crystal; space group; system; theory; surface energy [J/m²]
Bi3In3Se8; R-3m; (01-12) surface; r2SCAN+rVV10; 0.32